4H-SiC (space group P63mc), Al on Si's site next to interstitial F, 4H polytype, charge -1, spin 1/2, on the hexagonal site of Si, about C1 symmetry, nucleus: Al with 1 F at 1.77 Å and 3 C at 1.94 to 1.99 Å, part of the defect, 2.44 Å from the atom with the most spin by DD-PBE0 on HSE06 geometries (remark: this charge is never the stable one) -> quadrupole coupling eQVzz/h of ²⁷Al 21.2 MHz, net spin on the atom (in its Voronoi cell) 0.047 electrons
amorphous HfO2 with 6.7 F per nm², F atom (bonded to Xe) of intact adsorbed XeF2, coverage 0.84 per nm² by r2SCAN on r2SCAN+rVV10 geometries (remark: one small patch, and a learned potential made the glass; the surface is metastable, as it has a lower form; at best metastable, as a reacted form is lower; less sure, as electrons probably drifted into a level that the hole pulls down) -> Bader charge of F (with the core hole, counting its charge) 0.03 e, adsorbate's gain of Bader electrons with the core hole (which overstates the charge transfer) 0.57